Calculated properties

| Crystal | Space group | Case | Theory | Workfunction [eV] |
|---|---|---|---|---|
| Ru5Si3 | Pbam, no. 55 | (100) surface plane, 13.0 Å thick film | BLYP | 4.00 |
| B2 ScRh | - | (110) surface plane, 11.3 Å thick film | PBEsol | 4.05 |